Formula  Symmetry  System  Method  Result
Pd-In-Ga compound PdInGa5  P4/mmm, tetragonal  -  r2SCAN  plasma frequency ω_p 8.15 eV; r.m.s. Fermi speed 10.9 ×10⁵ m/s; λ × ρ_0 8.52 ×10⁻¹⁶ Ω m²; minimum plasma frequency 7.58 eV; largest intraband plasma frequency 8.42 eV; resistivity–mean free path product along the best axis 8.07 ×10⁻¹⁶ Ω m²
Sr2CePuO6  P21/c  -  r²SCAN shifted to the HSE06 gap  static refractive index n(0) 2.03; electronic contribution to the dielectric constant 4.13; index of refraction n for 589 nm light 2.10; birefringence in the long-wavelength limit 0.023; birefringence at 589 nm 0.031; Abbe number (ν_d) 17
Ba-Ir-Pt-Au compound Ba8IrPt2Au  Cmmm, orthorhombic  Ir-193 Mossbauer data  r2SCAN  Ir Mössbauer shift δ (w.r.t. Ir metal) 3.00 mm/s
MnS6Sb2Tl2  C2/m, monoclinic  -  r²SCAN+rVV10  (ρλ)_max (worst transport axis) 56.0 ×10⁻¹⁶ Ω m²; current spin polarization 44 %
ClNd3O8Si2  C2/c, monoclinic  -  r2SCAN  m_h* (19° from c*) 2.9 mₑ; m*_h,b 4.5 mₑ; hole mass 19° off the a-axis 10 mₑ
Rb3CaNp2S6  C2/m  -  r²SCAN+rVV10  Np–S nearest-neighbor distance 2.77 Å; Ca–S nearest-neighbor distance 2.86 Å; Rb–S nearest-neighbor distance 3.27 Å
Yb3Cu4Si4  Immm  -  r2SCAN  unsigned on-site spin magnetic moment (Yb, w/ SOC) 0.27 Bohr magnetons; net μ_spin (SOC) 0.62 μB per formula unit
W-Ni-Rh-Pt compound WNiRhPt  I-4m2, tetragonal  -  r2SCAN  elastic stiffness constant C11 406 GPa; elastic stiffness constant C12 250 GPa; elastic stiffness constant C13 236 GPa; elastic stiffness constant C33 453 GPa; elastic stiffness constant C44 164 GPa; elastic stiffness constant C66 210 GPa
F13H4NSb4  I-4, tetragonal  -  r2SCAN  formation enthalpy -2.09 eV/atom
barium yttrium scandium telluride (Ba3Y3ScTe8)  R-3m, rhombohedral  -  r²SCAN+rVV10  interband contribution to ε_2 at 0.5 eV 5.6; interband contribution to ε_2 at 0.75 eV 2.4; interband contribution to ε_2 at 1 eV 0.68; interband contribution to ε_2 at 1.25 eV 0.62; interband contribution to ε_2 at 1.5 eV 0.70; interband contribution to ε_2 at 2 eV 0.82
Br4CsNbS  C2, monoclinic  -  r²SCAN+rVV10  distance to the convex hull 27 meV/atom; cohesive energy (E_coh) 3.72 eV/atom; density ρ 4.25 g cm⁻³
Hg2SnCl6  C2/c  -  r²SCAN+rVV10  formation enthalpy -0.93 eV/atom
Mg-Ni-Pt compound Mg3NiPt12  P4/mmm, tetragonal  -  r2SCAN  net spin moment 0.00 Bohr magnetons per atom
Ta-Fe-Co-Ga compound TaFeCoGa  F-43m, cubic  -  r2SCAN  largest local spin moment inside an integration sphere 1.56 Bohr magnetons
Y-Ni-Sn compound Y3Ni6Sn5  Immm, orthorhombic  -  r2SCAN  per-atom electron population of the occupied Y(4d) states 2.2; E_F-referenced center of mass of the occupied Y 4d partial DOS -2.62 eV; per-atom electron population of the occupied Ni(3d) states 8.9; E_F-referenced center of mass of the occupied Ni 3d partial DOS -1.81 eV; per-atom electron population of the occupied Sn(5s) states 1.4; E_F-referenced center of mass of the occupied Sn 5s partial DOS -8.02 eV
C18H13Br3N2O  P-1, triclinic  -  r²SCAN + spin-orbit coupling  energy separation of the spin-split valence bands 0.00 meV; spin-splitting coefficient α_VB 0.00 eV Å; conduction-band spin splitting Δ_c 0.00 meV; conduction-band spin-splitting coefficient α 0.00 eV Å